Simulation summary

With rVV10, we obtain for TiPtS2Se2 (space group P-3m1) (at p = 6 GPa) a lowest optical phonon at the zone centre (negative if imaginary) of 52.49 cm⁻¹.

Calculations on Na4BaP2 (space group R-3m) with DFT-PBEsol yield a formation energy of -0.5 eV/atom.